DFT results

The etch step (*NH)Si(CH3)3 + HF(g) + H2O(g) → *NH2 + H2O(g) + SiF(CH3)3(g) (HF breaking the last Si-N back bond, with H2O as the proton's relay) on low-cristobalite SiO2(101) carrying 4.9 single silanol (≡Si–OH) sites per nm² (1.63 nm² surface cell) was studied in r2SCAN+rVV10, where its barrier ZPE correction (referenced to the adsorbed initial state) equals 0.00 eV, its zero-point energy difference, transition state minus isolated reactants equals 0.20 eV and its change in zero-point energy from isolated reactants to isolated products equals 0.09 eV.